Calculated properties

Ga3ZnLiAs4 (space group P-42m) was studied in HSEsol, where its net moment equals 0.0 μB/atom.

Cd2GeSiN4 (space group Pc) was studied in HSE06 hybrid DFT, where its volume equals 12 Å³/atom.

Within derived from HSE06, and from the study of self-trapping (r²SCAN+rVV10, with the carrier's self-interaction removed), with any spin-orbit correction, K19InSnC11N22 (space group P1) is found to have a theoretical band gap, with any spin-orbit shift, less the depth of the self-trapped hole's level of 1.46 eV.

Within r²SCAN+rVV10, NiFeTh2Sb2 (space group I-42d) is found to have a shear modulus of 47 GPa and a Young's modulus of 124 GPa.

Within r²SCAN+rVV10, UAgRbTeS2 (space group Cmcm) (remark: the magnetic order is undecided) is found to have a largest atomic moment of 1.97 μB, a magnetisation of 0.13 T and a lead of parallel spins over the best other order of 0.0 meV per magnetic atom.

Within r2SCAN meta-GGA, the (110) surface plane of Zn6TaMg (space group Fm-3m) is found to have a work function of 4.3 eV.

Within r2SCAN meta-GGA, the (110) surface plane of ZrHf2O6 (space group P42/mnm) is found to have an ionization energy of 7.1 eV.

Within r2SCAN meta-GGA, ZrCuSb (space group F-43m) is found to have a shear modulus of 10 GPa and a Young's modulus of 30 GPa.